First-principles data

r2SCAN meta-GGA gives MgBeHg8S4Se6 (space group C2) (remark: doubtful) a ΔHf of -0.4 eV/atom.
PET-OMat-S (machine-learned potential) predicts that Rh21NiPt2 (space group Immm) has a ΔHf of 0.0 eV/atom.
DFT (PBEsol) gives Fe5Ni4Ir2Ga (space group P1) a ΔHf of -0.1 eV/atom.
DFT (PBEsol) predicts that Ag3SiTe4 (space group Pmn21) has a ΔHf of 0.0 eV/atom.
rVV10 predicts that Ru2Co5Cu5 (space group P3m1) (remark: doubtful: it includes the strain energy of another functional's geometry) has a ΔHf of 0.1 eV/atom.
r2SCAN meta-GGA gives TiMo2SiC4 (space group P3m1) a ΔHf of 0.1 eV/atom.
SevenNet-l3i5 (machine-learned potential) predicts that CuO (space group I4/m) has a ΔHf of -0.5 eV/atom. Measurements on CuO (monoclinic, C2/c) find a formation enthalpy of -156 kJ/mol.
rVV10 gives Ta3Te2Se4 (space group Cm) a ΔHf of -0.6 eV/atom.
optB88-vdW predicts that IrSnS4 (space group P2/m) (remark: doubtful: it includes the strain energy of another functional's geometry) has a ΔHf of -0.5 eV/atom.
vdW-DF3-opt2 predicts that TiNbSb (space group I4mm) (remark: doubtful: it includes the strain energy of another functional's geometry) has a ΔHf of -0.3 eV/atom.
r2SCAN meta-GGA gives Mg2PdAu6 (space group C2/m) a ΔHf of -0.4 eV/atom.
SevenNet-0 (machine-learned potential) predicts that orthorhombic PbZrO3 has a ΔHf of -2.5 eV/atom.
DFT (PBEsol) predicts that Ca3HfTi2Ir3Ga3 (space group Imm2) has a ΔHf of -0.4 eV/atom.
vdW-DF-cx predicts that Ta2W5 (space group C2/m) (remark: doubtful: it includes the strain energy of another functional's geometry) has a ΔHf of -0.1 eV/atom.
DFT (PBEsol) gives Ba5Ta2Nb2O15 (space group P3m1) a ΔHf of -3.1 eV/atom.
r2SCAN meta-GGA predicts that Ga8P2As4BiSb (space group I-42m) has a ΔHf of -0.3 eV/atom.
r2SCAN+SOC predicts that Au7Ag3 (space group C2/m) (remark: doubtful: it includes the strain energy of another functional's geometry) has a ΔHf of -0.1 eV/atom.
DFT-LDA gives Ti3Mo2Si3C8 (space group P3m1) (remark: doubtful: it includes the strain energy of another functional's geometry) a ΔHf of 0.1 eV/atom.
HSE06 hybrid DFT predicts that MoGeO2 (space group R-3m) (remark: doubtful: it includes the strain energy of another functional's geometry) has a ΔHf of -1.1 eV/atom.
SOGGA predicts that CaPdGe (space group P21/c) (remark: doubtful: it includes the strain energy of another functional's geometry) has a ΔHf of -0.8 eV/atom.
HSE06 hybrid DFT gives PdGeBi (space group C2/m) (remark: doubtful: it includes the strain energy of another functional's geometry) a ΔHf of -0.3 eV/atom.
HSE06 hybrid DFT predicts that Ta5Pt3 (space group Cmmm) (remark: doubtful: it includes the strain energy of another functional's geometry) has a ΔHf of -0.5 eV/atom.
PET-OMat-S (machine-learned potential) gives MoWB (space group P4/mbm) a ΔHf of -0.3 eV/atom.
SevenNet-0 (machine-learned potential) gives Al8AsP3Sb4 (space group C2) a ΔHf of -0.4 eV/atom.
PET-OMat-S+D3(BJ) (machine-learned potential) predicts that HgHI (space group P1) has a ΔHf of -0.3 eV/atom.
r2SCAN+rVV10 gives Mo3S3SeTe2 (space group Cm) (remark: doubtful: it includes the strain energy of another functional's geometry) a ΔHf of -0.7 eV/atom.
DFT (PBEsol) predicts that Bi2S3 (space group P31c) has a ΔHf of -0.3 eV/atom. In experiments on Bi2S3 (orthorhombic, Pnma), the formation enthalpy is -143.1 kJ/mol (298 K).
r2SCAN meta-GGA predicts that CaAu2Al (space group Pnma) has a ΔHf of -0.7 eV/atom.
r2SCAN+SOC predicts that BaRh2In5 (space group Immm) (remark: doubtful: it includes the strain energy of another functional's geometry) has a ΔHf of -0.5 eV/atom.
r2SCAN meta-GGA gives CdHg4Te5 (space group Imm2) a ΔHf of -0.3 eV/atom.
r2SCAN meta-GGA predicts that IrCo3Ni (space group R3m) has a ΔHf of 0.0 eV/atom.
WC gives SrRuGe3 (space group I4mm) (remark: doubtful: it includes the strain energy of another functional's geometry) a ΔHf of -0.5 eV/atom.